First-principles data

At the SevenNet-l3i5 (machine-learned potential) level, As1 Ga2 O8 Ta1 (space group Cmmm) shows a V/N of 11 Å^3/atom.

According to HSE06, BaLuO6I (space group P312) (+3% biaxial strain in the (0001) plane) (remark: without LO-TO splitting) has a maximum zone-center phonon frequency (no LO-TO splitting) of 700 cm-1.

At the vdW-DF2 level, chalcopyrite ZnSiP2 (space group I-42d) shows a V/N of 21 Å^3/atom.

At the PBEsol level, V2Mn3Al (space group Cmmm) (-0.8% uniaxial strain along [100]) (remark: doubtful) shows an average DOS within approximately ±0.2 eV of the Fermi level of 0.610 states/eV per atom, a spin polarization ratio near the Fermi energy of -72.12 %, a maximum local spin moment of 1.012 μB, an energy relative to the unstrained structure of 0.726 meV atom⁻¹ and a longitudinal stress in uniaxial tension (+) or compression (−) of -2.531 GPa.

At the r²SCAN level, Zn2Zr3O8 (space group C2/m) shows a formation energy from the elements of -2.9 eV per atom.

According to r²SCAN, Ge1 I1 Na1 O6 (space group P312) ((0001) biaxial strain, ε∥ = -3%, ε⊥ = 0) has a lowest q = 0 optical phonon frequency ν_opt (minus sign if imaginary) of 165.7 cm-1.

According to PBEsol, Zr2AuAs4 (space group P-4m2) has a lowest q = 0 optical phonon frequency ν_opt (minus sign if imaginary) of 55.52 cm-1.

According to HSE06+D3, BeZnI3Br (space group P1) has an avg. distance from Br to its 2 NNs of 2.323 angstrom.